Calculations on an O atom (bonded to 4 Zn; 3.49 Å from the defect) at an O vacancy holding one H (charge -1; as H on metal; the missing O was bonded to 1 Ga and 3 Zn; nearest metals Zn at 1.5 Å, Ga at 1.7 Å, Zn at 2.0 Å, Zn at 2.3 Å and Ga at 3.4 Å) in amorphous In-Ga-Zn oxide (In:Ga:Zn = 1:3:6) with r²SCAN (remark: such values missed their lab check; a learned potential made the glass; metals trap two of the electrons, and in HSE06 such forms are almost never as stable as charge +1) yield a NQCC C_Q for ¹⁷O of 1.93 MHz and a ηQ of 0.16. Calculations on F* adlayer on Al/Cu-terminated θ-CuAl2(101) (cell cross-section 1.41 nm^2) with optB88-vdW//rev-vdW-DF2 (remark: not checked against measurements) yield an average formation energy per adsorbed species at 0.7 per square nanometre, relative to F2 in the gas phase of -4.34 eV. Calculations on the etch step (*O)3SiCl + H2O(g) → (*O)2SiCl(OH) + *OH (H2O breaking the Si-O back bond) on Cl/α-cristobalite SiO2(101) at a coverage of 4.9 nm⁻² (supercell cross-section 1.63 nm²) with HSE06-D3(BJ)//r2SCAN+rVV10 (remark: r2SCAN+rVV10 missed its lab check on barriers) yield an activation barrier relative to the adsorbed reactants of 1.37 eV, a transition-state energy relative to the separated reactants of 1.18 eV, a backward barrier of 1.19 eV and a ΔE‡_overall (maximum of Ej − Ei with state j after state i) of 1.37 eV. With HSE06 on r2SCAN geometries, we obtain for an O atom (bonded to 1 In and 3 Zn; 3.94 Å from the defect) at an O vacancy (charge +2; the missing O was bonded to 2 In and 2 Zn; nearest metals Zn at 2.3 Å, Zn at 2.4 Å, In at 2.4 Å, In at 2.7 Å and Zn at 2.9 Å) in amorphous InZnO_x (In/Zn = 1/5) (remark: such values missed their lab check; a learned potential made the glass) a NQCC C_Q for ¹⁷O of -3.55 MHz. With r²SCAN, we obtain for an O atom (bonded to 1 In and 3 Ga at 1.82 to 2.34 Å) in amorphous In-Ga-Zn oxide (In:Ga:Zn = 1:4:1) (defect-free, quenched sample 3) (remark: such values missed their lab check; a learned potential made the glass) a NQCC C_Q for ¹⁷O of -3.64 MHz and a ηQ of 0.72. With DD-PBE0 on HSE06 geometries, we obtain for a pair made of Ca at the Al position and Hf at the Al position in corundum (aluminum oxide) (defect charge -1, electron spin 1/2, point symmetry ~C3) a net spin magnetization summed over all Al sites of 0.02 electrons, a net spin magnetization summed over all Ca sites of 0.06 electrons, a net spin magnetization summed over all Hf sites of 0.62 electrons and a net spin magnetization summed over all O sites of 0.30 electrons. With ωB97X-D3(BJ), we obtain for ZrCl4 + In(CH3)3 → Zr(CH3)Cl3 + In(CH3)2Cl (gas-phase ligand exchange) an entropy change of the reaction at 298 K and 1 bar of 8.9 J/(mol K) and a ZPE correction to ΔH_rxn of -0.6 kJ mol⁻¹. Calculations on a single Bi adatom at an A step (with a square microfacet) of Ti(0001) with transition-state theory on RPBE with PBEsol's prefactor (remark: the same calculation in r2SCAN+rVV10 missed its lab check on barriers; the prefactor is assumed, and may be tenfold off) yield an exchange rate per path for step descent at 25 °C of 1.4e+06 s⁻¹, an exchange rate per path for step descent at 100 °C of 2.1e+07 s⁻¹, an exchange rate per path for step descent at 250 °C of 4.3e+08 s⁻¹ and an exchange rate per path for step descent at 400 °C of 2.3e+09 s⁻¹. Calculations on interstitial O in a stack of amorphous HfO2 and amorphous SiO2 between TiN(001) electrodes with 1.7 more O per nm² (9.4 Å from the electrode's outer plane at interface 1 (with the amorphous HfO2) and 2.8 Å from the boundary between the oxides, in the amorphous HfO2, 8.6×10¹³ per cm²) with r²SCAN (remark: one site in one model; includes another atom's leaving its site; includes a wider rearrangement of the stack; only one void was searched; not checked against measurements) yield a defect formation energy, EF set by the metal electrode, μ from the total energy of the O2 molecule of -6.20 eV. With harmonic transition-state theory on optB88-vdW//rev-vdW-DF2, we obtain for NH* + O* → OH* + N* on an Hf/N-terminated HfN(100) slab (remark: the same calculation in rev-vdW-DF2 missed its lab check on barriers) a log10 k_fwd (s⁻¹ per site, unit coverages) at 200 °C of 2.2, a log10 k_fwd (s⁻¹ per site, unit coverages) at 300 °C of 3.9, a log10 k_fwd (s⁻¹ per site, unit coverages) at 400 °C of 5.1 and a log10 kb (s⁻¹ per site, unit coverages) at 300 °C of 11.0. Calculations on the dissociation of adsorbed Co(CH2CHCH2)(CO)3 into adsorbed Co(CH2CHCH)(CO)3 and H on the Co-covered, Si-terminated CoSi2(111) surface (6.1 Co nm⁻²) (cell cross-section 1.49 nm^2) with optB88-vdW//rev-vdW-DF2 (remark: the same calculation in rev-vdW-DF2 missed its lab check on clean surfaces' barriers; a bond is so stretched that an adsorbate may be little more than its pieces; further bonds break past the saddle) yield a forward barrier Ea,fwd, referenced to the adsorbed reactant of 1.34 eV. With HSE06 on r2SCAN geometries, we obtain for Co_i in amorphous Ga2O3 (q = +3, midgap Fermi level, mean over the most stable site in each supercell) (remark: not checked against measurements; a learned potential made the glass) a solution energy referenced to the isolated Co atom of -5.13 eV. With r2SCAN+rVV10//rev-vdW-DF2, we obtain for SiF3N(CH3)2 adsorbed on Si-terminated IrSi(011) (axes b < a < c) (remark: the same calculation in rev-vdW-DF2 missed its lab check on binding energies) a Gibbs free energy change on adsorption (harmonic) at 200 °C and 10 Pa of 0.13 eV. Calculations on the loss of one H atom from adsorbed HCHO to the Mo(110) surface, leaving HCO* and H*, at a PF3 precoverage of 3.6 per nm² (cell cross-section 1.12 nm^2) with optB88-vdW//rev-vdW-DF2 (remark: not checked against measurements) yield a ΔrE for separately adsorbed species of -0.37 eV. With HSE, we obtain for Be at the Al position in monoclinic Al7BN8 [Cm, No. 8] (ordered alloy, Wyckoff position 4b, coordinated by 4 N at an average distance of 1.90 Å) (remark: not checked against measurements) a most positive stable charge state of 2 e and a q_min (lowest stable charge state) of -1 e. With r²SCAN, we obtain for polar orthorhombic (Pca21) HfO2 with Lu on 6.25% of the cation sites and compensating vacancies on 1.56% of the O sites (+2% biaxially strained (111) film, disorder represented by a single Hf30Lu2O63 SQS, concerted polarization flip, polar and spacer layers exchanging roles) (remark: not checked against measurements) an energy of the polarization-reversed state with respect to the starting state, for a fixed dopant arrangement of 5.3 meV per formula unit and a half of the polarisation reversal 2P_s along the c-axis of 41.3 μC/cm2.